KAlP4O12 (C2/m) (at 600 K) was studied in DFT (r2SCAN), where its lattice contribution to the thermal conductivity equals 1.5 W/m-K, its isotopically pure lattice thermal conductivity equals 1.5 W/m-K, its lattice thermal conductivity at a grain size of 100 nm equals 1.5 W/m-K, its lattice contribution to the thermal diffusivity equals 0.63 mm²/s and its heat-capacity-weighted mean anharmonic linewidth relative to frequency (%) equals 4.1.
Within DFT (r2SCAN), magnesium pyrosulfate (MgS2O7) (P-1) (at a temperature of 300 K) is found to have a lattice thermal conductivity along the a axis of 3.8 W/m-K, a lattice thermal conductivity along the b axis of 2.8 W/m-K and a c-axis lattice thermal conductivity of 2.2 W/m-K.